Simulation summary

According to PBE+D3(BJ), a (10-10)-oriented Mg4PBr5 surface (space group P-62m, #189) (t_film = 20.4 Å) has a theoretical band gap of 2.15 eV.